We ran PBEsol on NbWO4 [I-4m2] and found that its average DOS within approximately ±0.2 eV of the Fermi level is 0.223 states/eV per atom.
We ran LDA on Ge2Al2Te5 [P-3m1] (at 4 GPa) (remark: doubtful) and found that its average DOS within approximately ±0.2 eV of the Fermi level is 0.169 states/eV per atom.
We ran PBEsol on L12 PdAu$_3$ (+3% strain along [001], no Poisson relaxation) (remark: doubtful) and found that its average DOS within approximately ±0.2 eV of the Fermi level is 0.328 states/eV per atom.
We ran PBEsol on PtNiGeSi [Pmc2$_1$, No. 26] (-1% (001) biaxial strain) and found that its average DOS within approximately ±0.2 eV of the Fermi level is 0.245 states/eV per atom, its strain-induced change in total energy is 2.275 meV/atom and its average in-plane stress (tensile positive) is -2.580 GPa.
When ZrTe2 [P-3m1] is calculated with optB88-vdW, the average DOS within approximately ±0.2 eV of the Fermi level is 0.303 states/eV per atom and the mean Fermi velocity ⟨v$_F$⟩ is 4.284 10⁵ m/s.
When an atomically thin sheet of tungsten vanadium sulfide WVS4 is calculated with PBE+SOC, the average DOS within approximately ±0.2 eV of the Fermi level is 0.505 states/eV per atom.
We ran LDA on intermetallic CoAg [R$\bar{3}$m, No. 166] and found that its average DOS within approximately ±0.2 eV of the Fermi level is 1.200 states/eV per atom, its mean Fermi velocity ⟨v$_F$⟩ is 3.112 10⁵ m/s, its electron spin polarization in an energy window around E$_F$ is -74.25 % and its maximum atom-resolved spin moment is 1.641 Bohr magnetons.
We ran PBEsol on ordered Ti$_{0.5}$Hf$_{0.5}$Si$_2$ [F222, No. 22] (cell parameters taken from TiVSi$_4$) and found that its average DOS within approximately ±0.2 eV of the Fermi level is 0.314 states/eV per atom.
We ran LDA on intermetallic AgIn$_2$Sn$_2$ [I4/mmm, No. 139] and found that its average DOS within approximately ±0.2 eV of the Fermi level is 0.394 states/eV per atom.
When Nb$_2$VN$_3$ (niobium vanadium nitride) [Cm, No. 8] (uniaxial [001] strain of +3%) is calculated with PBE, the average DOS within approximately ±0.2 eV of the Fermi level is 0.154 states/eV per atom, the strain-induced change in total energy is 12.85 meV/atom and the uniaxial stress σ (positive in tension) is 13.22 GPa.
We ran WC on intermetallic CoAl$_4$ [C2/m, No. 12] (at a pressure of 10 GPa) and found that its average DOS within approximately ±0.2 eV of the Fermi level is 0.394 states/eV per atom.
When intermetallic Ca$_3$Hg$_2$ [P4/mbm, No. 127] is calculated with AM05, the average DOS within approximately ±0.2 eV of the Fermi level is 0.749 states/eV per atom.
We ran RPBE on ZrTaC [R3m] and found that its average DOS within approximately ±0.2 eV of the Fermi level is 0.647 states/eV per atom and its mean Fermi velocity ⟨v$_F$⟩ is 3.959 10⁵ m/s.
We ran revPBE on CdMgAuSn [F-43m] and found that its average DOS within approximately ±0.2 eV of the Fermi level is 0.491 states/eV per atom and its mean Fermi velocity ⟨v$_F$⟩ is 10.32 10⁵ m/s.
We ran r2SCAN+rVV10 on 1T-PtSe$_2$ ([1$\bar{1}$00]–[0001] shear strain: +0.75%) and found that its average DOS within approximately ±0.2 eV of the Fermi level is 0.198 states/eV per atom.
When CdI2-type GeSe$_2$ (cell parameters taken from SnSe$_2$) is calculated with vdW-DF-cx (remark: doubtful), the average DOS within approximately ±0.2 eV of the Fermi level is 0.408 states/eV per atom.